DFT results

## MeOH adsorbed on bare In0.5Ga0.5As(110), coverage 0.69 per nm², intact
ωB97M-V//r2SCAN+rVV10 results
remark: the same calculation in r2SCAN+rVV10 missed its lab check; the alloy is an ordered stand-in
adsorption energy (negative if bound): -1.02 eV

## amorphous In-Ga-Zn oxide (In:Ga:Zn = 2:1:2), O atom (bonded to 2 In and 2 Zn; 3.17 Å from the defect) at an O vacancy holding one H (charge +1; as H on metal; the missing O was bonded to 1 In, 1 Ga and 1 Zn; nearest metals Ga at 1.6 Å, Zn at 2.0 Å, In at 2.4 Å, Zn at 3.5 Å and Zn at 3.7 Å)
r2SCAN results
remark: such values missed their lab check; a learned potential made the glass; the sign means little, as η is near 1
quadrupole coupling C_Q of ¹⁷O: -1.80 MHz
field-gradient asymmetry η: 0.93

## hexagonal La2O3 in P-3m1, V_O-V_O, charge -2, spin 1, on the O site with 6 La at a mean 2.73 Å and the O site with 4 La at a mean 2.39 Å, about Cs symmetry, nucleus: La with 7 O at 2.35 to 2.80 Å, 5.36 Å from the atom with the most spin, mean of 2 alike
HSE06 results
remark: hardly checked against measurements for such a metal; the orbital term is left out, and may be large; the isotropic part lacks core polarization
isotropic ¹³⁹La hyperfine coupling a: -7.61 MHz
axial ¹³⁹La hyperfine coupling b (A∥ = a + 2b): 0.70 MHz

## antiparallel bilayer of HfSe2 with its upper layer shifted 1/6 of the cell's long diagonal from AbC CbA stacking, at +2% biaxial strain, sites lettered from the bottom, anions in capitals, AbC AcB is at 1/3
r2SCAN+rVV10 results
remark: not checked against measurements
energy relative to AbC AcB stacking: 42.07 meV per unit cell
interlayer spacing between the facing atomic planes: 3.506 Å
electrostatic potential step (vacuum above minus below): 10.9 mV

## bare (110) face of molybdenum, tricarbonyl(cycloheptatriene)molybdenum adsorbed on a full inhibitor layer of bis(dimethylamino)dimethylsilane (bound by SiMe2(NMe2)2 → SiC6H17N2* + ½ H2; 2.0 per nm²), less one molecule per cell,, surface cell area 1.54 nm²
transition-state theory on r2SCAN+rVV10 results
remark: not checked against measurements; the adsorbed molecule has taken so much charge that it has all but reacted; with estimated vibrations
Arrhenius activation energy of molecular desorption (250 °C): 5.93 eV
log10 of the prefactor of molecular desorption in s⁻¹ (250 °C): 21.3
log10 of the rate constant of molecular desorption in s⁻¹ (150 °C): -49.4
log10 of the rate constant of molecular desorption in s⁻¹ (250 °C): -35.8
log10 of the rate constant of molecular desorption in s⁻¹ (350 °C): -26.7

## one Sn atom on free-standing pristine monolayer 1H-WS2
r2SCAN+rVV10 results
remark: this method missed its lab check
binding energy (at its deepest site, against the free atom, positive if bound): 1.01 eV
energy relative to the free atom (at the transition state for passing through): 6.27 eV
energy relative to bulk Sn (at its deepest site): 2.38 eV
energy relative to bulk Sn (at the transition state for passing through): 9.66 eV

## initially bare Pd(111), after adsorbing 5.1 H per nm², 0.79 nm² cell
r2SCAN+rVV10 results
remark: its electronic state is in doubt; r2SCAN+rVV10's magnetism here may be an artefact
number of broken back bonds in the cell: 0.0

## phosphorus adatom on free-standing single-layer phosphorene
dielectric-dependent range-separated hybrid r2SCAN results
remark: such values missed their lab check
transition level above valence band (+1/0): 0.82 eV
transition level below conduction band (+1/0): 1.33 eV
transition level relative to the vacuum level (+1/0): -4.94 eV
transition level above valence band (0/-1): 1.54 eV
transition level below conduction band (0/-1): 0.61 eV
transition level relative to the vacuum level (0/-1): -4.22 eV

## Ru(0001) bearing 1.0 terrace Cl per nm², etch step *RuO3 + *Cl → RuO3Cl(g) (the Ru is an adatom, and takes Cl from the terrace), 1.01 nm² supercell
RPBE//r2SCAN+rVV10 results
remark: not checked against measurements; a structure isn't fully relaxed; its electronic state is in doubt
reaction energy (to the adsorbed products, before desorption): 0.70 eV

## wurtzite-structure ZnO with 16.7% of its cation sites occupied by Mg, cell relaxed to zero stress, single Zn40Mg8O48 SQS, lowest-energy polarization inversion path found with no imposed uniformity, 48 f.u.
r2SCAN results
remark: not checked against measurements
switching barrier: 57.7 meV per formula unit

## migration of the cyclo[C(CHCH3)CHCHCHCH] ligand from Ir(cyclo[C(CHCH3)CHCHCHCH])(cod)* onto the Ir(111) surface, leaving Ir(cod)*, cod: 1,5-cyclooctadiene
harmonic transition-state theory on r2SCAN+rVV10//rev-vdW-DF2 results
remark: the same calculation in rev-vdW-DF2 missed its lab check on barriers
log10 of the forward rate constant in s⁻¹ (200 °C): 9.2
log10 of the forward rate constant in s⁻¹ (300 °C): 10.0
log10 of the forward rate constant in s⁻¹ (400 °C): 10.5
log10 of the backward rate constant in s⁻¹ (300 °C, per site at unit coverages): 4.1

## SrPd2Bi2 in P21/m, relaxed using the r2SCAN functional, b the shortest axis and c the longest
r2SCAN + spin-orbit coupling + Boltzmann transport with a constant relaxation time results
remark: the same calculation in r2SCAN missed its lab check on Hall coefficients for a constant mean free path; without dispersion, so weakly bound layers or chains may lie too far apart; a component's sign depends on the scattering that is assumed; so anisotropic that a polycrystal's value can lie far from the mean
ordinary weak-field Hall coefficient at 295 K (negative if electron-like) (averaged over directions): 5.31 ×10⁻¹⁰ m³/C